DFT results

## 6H-SiC (P63mc), +1.2% biaxial strain in the (11-20) plane
PBE0@PBE results
calculated band gap: 3.47 eV
experiment: unstrained SiC (6H, P63mc): band gap = 2.86 eV (300 K)